| compound | symmetry | system | functional | remark | result |
|---|---|---|---|---|---|
| TaNb3C4 | P-6m2, no. 187 | +2.4% isotropic strain within the (0001) plane | r²SCAN | - | N(E) within ~0.2 eV of E_F 0.465 states/eV per atom |
| InGaAl2S6 | Cm | - | LDA | doubtful | hole effective mass (harmonic mean over directions) 0.841 m_0 |
| MnFe2 | Cmme, no. 67 | +1.6% isotropic strain within the (100) plane | PBEsol | - | mean atomic volume 10.9 A^3/atom |
| AlAsO4 | I-4 | - | vdW-DF-C09 | without LO-TO splitting | highest Γ-point phonon frequency 834 cm^-1 |
| Al2SeS | P-6m2 | +0.75% biaxial strain in the (0001) plane | LDA | - | calculated energy band gap 1.12 eV |
| AlB3N2As2 | Pmm2 | on the lattice of AlB3N2P2 | rVV10 | doubtful: this method may have relaxed the cell to another structure than the given one | N(E) within ~0.2 eV of E_F 0.283 states/eV per atom |
| HfVO4 | P4/mmm, no. 123 | at a pressure of 12 GPa | PBEsol | - | N(E) within ~0.2 eV of E_F 0.326 states/eV per atom; electron spin polarization in an energy window around E_F 100 %; maximum atom-resolved spin moment 1.062 Bohr magnetons |
| CsCl-type ZnLa | Pm-3m, no. 221 | - | PET-OMat-S (machine-learned potential) | - | polycrystalline longitudinal sound velocity 3.247 km s⁻¹; polycrystalline transverse sound velocity 1.665 km s⁻¹; elastic-constant Debye temperature T_D 186.1 K |